Simulation summary

compound & symmetry & case & theory & remark & result \\
\hline
Al7BN8 & Cm & interstitial P, an ordered alloy & hybrid DFT (HSE06) & a lower state may be missing; a charge may not be stable; the host's gap may be too narrow; this method missed its lab check & transition level above valence band (+1/0) 3.03 eV; transition level below conduction band (+1/0) 2.03 eV; transition level above valence band (0/-1) 3.13 eV; transition level below conduction band (0/-1) 1.93 eV \\
amorphous SiO2 surface bearing 4.1 OH groups per nm² & - & W(CO)6 adsorbed, slab cell with a surface area of 1.45 nm² & transition-state theory on HSE06-D3(BJ)//r²SCAN+rVV10 & not checked against measurements; one patch of a glass that a learned potential made; the slab has a lower form & Arrhenius activation energy of molecular desorption (250 °C) 0.80 eV; log10 of the rate constant of molecular desorption in s⁻¹ (150 °C) 8.1; log10 of the rate constant of molecular desorption in s⁻¹ (250 °C) 9.9; log10 of the rate constant of molecular desorption in s⁻¹ (350 °C) 11.2; log10 of the rate constant of molecular desorption in s⁻¹ (450 °C) 12.0 \\
ZnMe2 adsorbed on bare Mo(110) & - & coverage 0.89 per nm², intact & rev-vdW-DF2 & at best metastable, as a reacted form is lower in r2SCAN+rVV10 & shortest bond from adsorbate Zn to surface Mo 2.61 Å \\
unsupported (011) nanosheet comprising 8 cationic layers of orthorhombic Pca21-ZrO2 & - & c-axis polarization, per 38 Å² cell: 1 extra F⁻ on the positive side, 1 extra H⁺ on the negative side & LDA on r²SCAN+rVV10 geometries & not checked against measurements; rough, as the bare film leaves this phase & energy change from the bare film (per pair of charges put on the faces, taking up HF, negative if favorable) -1.621 eV \\
amorphous indium gallium zinc oxide (In:Ga:Zn = 2:3:1 in atomic ratio) with interstitial fluorine & - & site of a twofold-coordinated fluoride anion at charge -1, F–Ga and F–In distances of 1.99 and 2.10 Å respectively, Fermi energy at the conduction band edge, with respect to ½F2 & HSE06 (relaxed in HSE06) & a learned potential made the glass; not checked against measurements; one site in one model & formation energy (charge -1) -2.97 eV \\
non-polar orthorhombic (Pbcn) HfO2 with Ga on 18.8% of the cation sites and compensating vacancies on 4.69% of the O sites & - & stress-free, one quasi-random Hf26Ga6O61 cell & DFT (r2SCAN) & not checked against measurements & energy relative to the polar Pca21 phase -9.0 meV per formula unit \\
unsupported (111) nanosheet comprising 3 cationic layers of orthorhombic Pca21-HfO2 & - & polar c axis, coverage of 4 H2O per 45 Å² on each face & HSE06 on r²SCAN+rVV10 geometries & not checked against measurements; some molecules are loosely bound and turn easily; sensitive to the arrangement of H; the k-mesh can miss a band edge & ionisation energy (polarization's positive face) 5.88 eV; ionisation energy (polarization's negative face) 8.44 eV; electron affinity (polarization's positive face) 0.89 eV; electron affinity (polarization's negative face) 3.44 eV; calculated band gap (counting any surface states) 4.99 eV \\
gaseous pentacarbonyliron (Fe(CO)5) & - & Fe atom (bonded to 5 C), isolated molecular species & r²SCAN+rVV10 & - & bond length Fe-C 1.79 Å \\
stepped 4H-SiC(0001) surface with bilayer steps, H-terminated except at the reaction site & - & reaction SiH3* + H* → SiH2* + H2(g) (elimination from an adsorbed fragment; the group's H leaves with the other site's H, and its Si atom bonds to that site) at an atom of a step's edge and the lower terrace's nearest (C-SiH3 and Si-H), lateral cell area of 2.62 nm² & transition-state theory on rev-vdW-DF2//r²SCAN+rVV10 & not checked against measurements; a lower path may exist & log10 of the rate constant of crossing the barrier in s⁻¹ (from the start of the path, 1100 °C) 3.1; log10 of the rate constant of crossing the barrier in s⁻¹ (from the start of the path, 1350 °C) 4.6; log10 of the rate constant of crossing the barrier in s⁻¹ (from the start of the path, 1600 °C) 5.7 \\
amorphous TiO2 surface bearing 4.1 OH groups per nm² & - & H2O adsorbed on a full inhibitor layer of bis(dimethylamino)dimethylsilane (bound by SiMe2(NMe2)2 + H* → SiC4H12N* + C2H7N; 2.0 per nm²), slab cell with a surface area of 1.46 nm² & r²SCAN+rVV10 & one patch of a glass that a learned potential made & shortest distance from the molecule's O to the surface's Ti 2.17 Å; shortest distance from the molecule's H to the surface's O 1.69 Å; elongation of the molecule's most stretched O-H bond on adsorption 3 %; net Bader charge of the adsorbed molecule 0.04 e \\
amorphous In-Ga-Zn oxide (In:Ga:Zn = 1:3:2) & - & Ga atom (with a share of the trapped electrons; neighbours O at 1.91, 1.92 and 1.95 Å; nearest metal Zn at 2.37 Å; 2.94 Å from the defect) at interstitial H (charge -1; as a hydroxyl; nearest metals Ga at 2.3 Å, Zn at 2.5 Å, Ga at 2.8 Å, Zn at 2.8 Å and Ga at 2.9 Å) & HSE06 ΔSCF on r²SCAN geometries & not checked against measurements; a learned potential made the glass; metals trap two of the electrons, and in HSE06 such forms are almost never as stable as charge +1; without the cell's charged background, about 0.2 eV higher per unit of positive charge & core-level Ga 2p binding-energy shift (relative to its element's mean in the defect-free film) -0.91 eV \\
[VF2(H2O)4] species in an aqueous medium & - & oct., spin mult. 4 & ωB97M-V/SMD//B3LYP-D4 with no outer waters & - & HOMO energy -6.587 eV; LUMO energy (may be a diffuse state) 0.538 eV; continuum solvation energy -250.5 kJ/mol; dipole moment 16.13 D \\
second intermediate in the cleavage of the Ge–Si bond of the SiGe cluster model GeH(SiH3)(OH)-SiH3 by OH⁻ in aqueous solution & - & 3 further explicit waters, etchant at 1 mol/L, associative path; at this point: with the bond broken and a new group on the center & B3LYP-D4/C-PCM & - & Ge-Si distance (bond to the leaving group) 4.107 Å \\
interstitial-site C at the 64° asymmetric boundary joining (8 -9 1 12) and (3 2 -5 -18) grain surfaces in Ru (hcp) & - & number 44 of 106 candidate sites, most stable first, ranked by a machine-learned force field, solute areal density 0.8 nm⁻² & RPBE & not checked against measurements & segregation energy from its most stable site in bulk Ru (negative if bound) -0.60 eV \\
reaction CH2CHO(g) → HCO(g) + CH2(g) & - & parent molecule: vinoxy radical & PBE0-D3(BJ)//ωB97X-D3(BJ) & not checked against measurements & bond dissociation energy at 0 K 4.30 eV \\
non-crystalline InGaZnO4 & - & O atom (bonded to 2 In and 1 Ga; 2.83 Å from the defect) at an O vacancy holding one H (charge -1; as H on metal; the missing O was bonded to 3 In and 1 Zn; nearest metals Zn at 1.6 Å, In at 1.9 Å, In at 2.4 Å, In at 2.4 Å and Ga at 3.5 Å) & LAK on r²SCAN geometries & such values missed their lab check; a learned potential made the glass; metals trap two of the electrons, and in HSE06 such forms are almost never as stable as charge +1 & quadrupole coupling C_Q of ¹⁷O 5.12 MHz \\
gas-phase reaction TaF5(NCMe) → TaF5 + MeCN & - & NCMe: acetonitrile & a collision-limit estimate on r²SCAN-D4//PBE0-D3(BJ) & not checked against measurements & log10 of an upper bound on the high-pressure rate constant in s⁻¹ (200 °C) 7.8; log10 of an upper bound on the high-pressure rate constant in s⁻¹ (300 °C) 9.5; log10 of an upper bound on the high-pressure rate constant in s⁻¹ (400 °C) 10.7 \\
CH2CHCHO* dissociation to CHCHCHO* + H* at the (111) surface of copper & - & - & rev-vdW-DF2 & - & C-H distance in the transition state (breaking bond) 1.67 Å; magnitude of the transition state's imaginary frequency (rigid slab) 992 cm-1; net Bader charge on the adsorbate in the transition state -0.74 e; zero-point correction to the forward barrier -0.17 eV \\
reaction NbF5(PH3)(g) → NbF5(g) + PH3(g) & - & - & B2GP-PLYP-D3(BJ)//ωB97X-D3(BJ) & not checked against measurements & bond dissociation energy at 0 K 0.58 eV \\
B-containing (110) twin boundary of NiSi (structure type MnP, B in interstitial positions) & - & solute coverage of 1.47 nm⁻² & RPBE & not checked against measurements & segregation energy from the same sort of site in bulk NiSi (negative if bound) (most stable site) -0.51 eV \\
P42/nmc-phase ZrO2 with 6.25% Al and 3.12% Ge cation substitution, compensated by vacancies on 1.56% of the O sites & - & zero external stress, random alloy modelled by one Zr29Al2GeO63 SQS & DFT (PBEsol) & not checked against measurements; the tetragonal cell is distorted, and is tetragonal only on average & mean optical permittivity 5.37 \\
hydroxylated alpha-Al2O3 (0001) carrying 15.3 × 10¹⁴ bridging OH/cm² & - & band of the bend of OH bonded to two Al (the highest in wavenumber of 3 such; 6 modes per cell) at the reacting site before the step O-H* + HfCl4 → O-HfCl3* + HCl, A_cell = 1.4 nm² & r²SCAN+rVV10 & such values missed their lab check in r2SCAN+rVV10 & harmonic wavenumber (intensity-weighted mean) 921 cm-1; harmonic wavenumber with D in place of H 694 cm-1 \\
beta-trisilicon tetranitride & - & vacancy on N's site, site: N 2c (3-fold axis), charge state: +1, w/o free-carrier scattering, directional avg. & PBEsol (partly with r²SCAN force constants) + T-matrix and Boltzmann transport & the same calculation in r2SCAN missed its lab check on dopants that give free carriers; the defect's scattering is probably a little low; this method makes the pure crystal's conductivity far too high; a lower structure may have been missed; this charge state may not be the stable one & lattice thermal conductivity at 300 K (1e17 defects/cm³) 163 W/(m K); lattice thermal conductivity at 300 K (1e18 defects/cm³) 160 W/(m K); lattice thermal conductivity at 300 K (1e19 defects/cm³) 143 W/(m K); lattice thermal conductivity at 300 K (1e20 defects/cm³) 88.1 W/(m K); lattice thermal conductivity at 300 K (1e21 defects/cm³) 35.8 W/(m K) \\
5-layer stack of BN in Ab Ba Ac Ba Ab stacking & - & stacking notation starts at the bottom, capitals mark anions & r²SCAN+rVV10 & not checked against measurements & valence band maximum relative to the vacuum above (at 0.95 of the way from Γ to K) -6.093 eV; share of the valence band maximum on layer 1 from the bottom 32 %; share of the valence band maximum on layer 2 from the bottom 18 %; share of the valence band maximum on layer 3 from the bottom 0.00 %; share of the valence band maximum on layer 4 from the bottom 18 %; share of the valence band maximum on layer 5 from the bottom 32 % \\